Calculated properties

[GGA-PBEsol] SnMnNP (space group #156), -0.5% uniaxial deformation along [1-100]: average Poisson strain = 0.123 %
[GGA-PBEsol] In2NP (space group #156), -0.8% uniaxial deformation along [1-100]: average Poisson strain = 0.261 %
[GGA-PBE] SnGe3Si8 (space group P3m1), +1% uniaxial strain along [0001]: average Poisson strain = -0.164 %
[GGA-PBE] BiTaSc2N4 (space group #187), +1.5% uniaxial deformation along [1-100]: average Poisson strain = -0.370 %
[GGA-PBEsol] Th2Co17 (space group R-3m), +1.5% uniaxial strain along [11-20]: average Poisson strain = -0.456 %
[PBE+D3(BJ)] H2CdO2 (space group #164), -1% uniaxial deformation along [0001]: average Poisson strain = 0.150 %
[r²SCAN] ordered In0.75Ga0.25Se (space group #121), -0.75% uniaxial deformation along [001]: average Poisson strain = 0.190 %
[GGA-PBE] Ga2AsBi (space group #156), +2% uniaxial deformation along [1-100]: average Poisson strain = -0.505 %
[GGA-PBE] Ag2InSn (space group P-6m2), -0.75% uniaxial strain along [0001]: average Poisson strain = 0.346 %
[GGA-PBEsol] Ge3Si (space group P3m1), +2.4% uniaxial strain along [11-20]: average Poisson strain = -0.500 %
[GGA-PBE] Cs2Ba3Sr3 (space group R3m), -1% uniaxial strain along [0001]: average Poisson strain = 0.092 %
[GGA-PBE] Co6MoNb (space group #187), -2.25% uniaxial deformation along [0001]: average Poisson strain = 0.556 %
[GGA-PBE] AlGaInP3 (space group #156), -2.25% uniaxial deformation along [1-100]: average Poisson strain = 0.565 %
[GGA-PBE] PbBaTeSe (space group #160), +1% uniaxial deformation along [0001]: average Poisson strain = -0.346 %
[r²SCAN] AlTa3C2 MAX phase, -1.5% uniaxial deformation along [0001]: average Poisson strain = 0.354 %
[r²SCAN] Ba3BPO7 (space group #186), +1.5% uniaxial deformation along [0001]: average Poisson strain = -0.323 %
[GGA-PBEsol] Hg2BaAs2 (space group #139), +1.2% uniaxial deformation along [110]: average Poisson strain = -0.381 %
[r²SCAN] Ca2Au2Pb (space group P4/mbm), +2% uniaxial strain along [110]: average Poisson strain = -0.661 %
[DFT-LDA] Cr2Te3 (space group #148), +2.4% uniaxial deformation along [0001]: average Poisson strain = -0.726 %
[GGA-PBEsol] GaInAsSb (space group #160), -1% uniaxial deformation along [0001]: average Poisson strain = 0.274 %
[GGA-PBE] alpha-cristobalite SiO2 (space group #92), -0.5% uniaxial deformation along [001]: average Poisson strain = -0.034 %
[GGA-PBE] ordered W0.5Mo0.5Ru3 (space group #187), +2% uniaxial deformation along [0001]: average Poisson strain = -0.464 %
[GGA-PBEsol] AlYO3 (space group #155), -1.2% uniaxial deformation along [1-100]: average Poisson strain = 0.423 %
[GGA-PBE] rutile (TiO2), +2.4% uniaxial deformation along [001]: average Poisson strain = -0.824 %